r2SCAN molecular dynamics gives the recoil ejection of N from the surface of GaN(0001) at an Cl coverage of 3/4 relative to the outermost Ga atoms (outward normal impulse on the nitrogen atom, bound to the surface via 4 gallium neighbors and recessed 2.76 Å from the highest atom, 1.05 nm² simulation cell at 0 K) (remark: not checked against measurements) an outward kinetic energy left to the N once it has escaped (estimated after a recoil of 12.44 eV) of 0.76 eV.